When Co₄GaAl₂Sn [Pmmm] is calculated with LDA (VWN), the magnetic moment per atom is 0.18 μB per atom. We ran HSE06 on Hf₆VMoSi₄ [C2/m] and found that its mean atomic volume is 17.3 Å³ per atom. When orthorhombic CsPbBr₃ (+1.6% uniaxial strain along [001], other dimensions held) is calculated with r2SCAN, the calculated Eg is 3.31 eV. When BeAg2GeSe4 [I-4] is calculated with r2SCAN (remark: without LO-TO splitting), the highest phonon wavenumber at q = 0 (without LO–TO splitting) is 463 cm-1. We ran PBEsol0 on BaCaAuSb [F4̄3m] and found that its calculated Eg is 1.35 eV. We ran HSEsol on MoCuAl [Fmmm] and found that its electronic density of states near the Fermi level (within about 0.2 eV) is 0.322 states/eV per atom. We ran PBEsol on Al₂AsSb [P3m1] and found that its ΔHf is -0.24 eV atom⁻¹. We ran MACE-MPA-0 (machine-learned potential) on KInH₂ [Cmcm] and found that its mean atomic volume is 22.5 Å³ per atom. When TiZr₂Al [I4/mmm] is calculated with r2SCAN, the phonon-limited basal-plane resistivity at 300 K is 36.58 μΩ·cm, the phonon-limited resistivity along the c axis at 300 K is 92.86 μΩ·cm, the EPC constant λ is 0.581 and the electron MFP at 300 K is 3.141 nm. When KS [P63/mmc] is calculated with PBEsol, the low-frequency dielectric constant is 6.8. We ran SevenNet-l3i5 (machine-learned potential) on Mg₄TaNbN₆ [Cm] (at 5 GPa) and found that its mean atomic volume is 12.1 Å³ per atom. We ran B1WC on Sr2TaNbO7 [Cm] (-4.5% biaxial strain in the (001) plane, other dimensions held) and found that its calculated Eg is 5.75 eV. We ran LDA on HfSnSe₄ [C2/m] (remark: doubtful: it includes the strain energy of another functional's geometry) and found that its ΔHf is -0.76 eV atom⁻¹. When ZrTaAlC [P6̄m2] is calculated with SCAN+rVV10, the mean atomic volume is 15.4 Å³ per atom. When Na₆OSe₂ [P3̄m1] is calculated with PBEsol, the calculated Eg is 1.42 eV. We ran r²SCAN+D3(BJ) on MgAs₂O₆ [C2/m] (remark: without LO-TO splitting) and found that its highest phonon wavenumber at q = 0 (without LO–TO splitting) is 969 cm-1.